Computed values

crystal; space group; system; method; remark; result
ordered Mg₀.₁₂₅Cd₀.₈₇₅Te; F-43m, No. 216; point defect Cdᵢ, defect formation energy minimized over growth conditions; r2SCAN+rVV10 with HSE06 band edges; further charges may be stable; energy of defect formation with the Fermi level at the gap centre 0.88 eV
NP₂PtSr₆; P2₁/c, No. 14; -; r2SCAN+rVV10; -; ΔHf -0.97 eV per atom